DFT results

| Crystal | Space group | Theory | Enthalpy of formation [eV atom⁻¹] |
|---|---|---|---|
| HfZrTi2Pd4Cu4Al4 | I-42m | DFT (r2SCAN) | -0.6 |
| CrPt₄Ni₃ | I4/mmm | DFT (LDA) | -0.1 |